DFT results

Within MACE-MPA-0 (machine-learned potential), the (001) surface of KScTi2O6 [C2/c] (5.9 Å film) is found to have a surface energy of 0.39 J/m2.